Simulation summary

bilayer of BiTeBr (Te-Bi-Br from the bottom) in AbC AcB stacking, stacking listed bottom to top, anions in uppercase
functional: rev-vdW-DF2
remark: not checked against measurements
change in electrostatic potential from the bottom vacuum to the top vacuum: -1537.0 mV
interlayer shear mode frequency in the rigid-layer approximation: 11.7 cm⁻¹
rigid-layer compressional mode frequency: 22.1 cm⁻¹

OH-terminated α-cristobalite SiO$_{2}$(101), 4.9 single SiOH/nm², reaction O-VO(OiPr)2* → O-VO(OH)(OiPr)* + MeCH=CH2 (alkene elimination; following O-H* + VO(OiPr)3 → O-VO(OiPr)2* + iPrOH; the grafted V is bonded to one O of the surface), A = 1.63 nm² per surface cell
functional: RPBE//r2SCAN+rVV10
remark: not checked against measurements
energy barrier: 1.96 eV
activation energy of the reverse reaction starting from the adsorbed products: 1.39 eV

Mo(PF$_{3}$)$_{5}$(ads) → Mo(PF$_{3}$)$_{4}$(ads) + PF$_{3}$(ads) on Mo/Si-terminated t-MoSi$_{2}$(110)
functional: r2SCAN+rVV10//rev-vdW-DF2
remark: the same calculation in rev-vdW-DF2 missed its lab check; only an estimate, as no saddle converged
activation energy from the adsorbed reactant: 0.22 eV

(001)-(2×1) surface of Si, clean away from the reaction site, reaction Ga(CH3)2* → GaCH3* + CH3* (decomposition of an adsorbed fragment; the group's CH3 moves to a surface Si atom that is three or more bonds from its site, and its Ga atom bonds to a surface Si atom that is two bonds from its site) at the two atoms of one dimer (Si-Ga(CH3)2 and Si-CH3), A = 2.36 nm² per surface cell
functional: transition-state theory on r2SCAN+rVV10
remark: this method missed its lab check on barriers; a state with two lone dangling bonds may have a lower, spin-polarized form; the reference surface relaxed to a lower form
log10(k/s⁻¹) at 400 °C: 10.8
log10(k/s⁻¹) at 600 °C: 11.1
log10(k/s⁻¹) at 800 °C: 11.3
log10(k/s⁻¹) at 1000 °C: 11.5

HfC (Fm$\bar{3}$m, cubic), $\mathrm{Ga_{C}}$ center, Δμ$_{i}$ ≤ 0 and vacancy E$_{f}$ ≥ 0 as the only bounds on the rich limits, no limits from other compounds
functional: r²SCAN
remark: not checked against measurements
solution energy of Ga under Hf-rich conditions, relative to bulk Ga: 2.68 eV
solution energy of Ga under C-rich conditions, relative to bulk Ga: 4.12 eV

clean Ta(110), F atom (in FS; bonded to S) of reacted SF6 (split into FS (on Ta) and 5 × F (on Ta)), coverage 0.81 × 10¹⁴ cm⁻²
functional: r2SCAN on r2SCAN+rVV10 geometries
remark: other products may be lower
Q$_{Bader}$ of F (ground state): -0.61 e
q$_{Bader}$(F) with the core hole (hole charge included): -0.01 e
ΔN$_{Bader}$ of the adsorbate (core-hole state minus ground state, overestimates charge transfer): 0.82

adatom-reconstructed clean Ge(111)-2×2, neutral N atom on Ge's site, A = 1.66 nm² per surface cell
functional: HSE06-D3(BJ)//r2SCAN+rVV10
remark: r2SCAN+rVV10 missed its lab check; includes a rearrangement of the surface; may include the trapping of the dopant's carrier
ΔE$_{seg}$(6→adatom), negative = favourable: -0.57 eV
sixth-to-top-layer segregation energy for the site under an adatom, negative if favorable: -0.82 eV
segregation energy from the sixth atomic layer to the second atomic layer, negative if favourable: -1.47 eV

La$_{2}$Si$_{2}$O$_{7}$ (amorphous), reaction La-O + CH3OH → La-OCH3 + H-O of one molecule with one La-O bond, minimum over the sampled bonds of this type
functional: r2SCAN+rVV10
remark: barely checked against measurements; a learned potential made the glass; probably about 0.2 eV too low, to judge by coupled cluster on molecules; the search is unsure in glasses with a metal; the molecule may have easier ways to react
E$_{TS}$ (vs. free gas + empty glass): -0.60 eV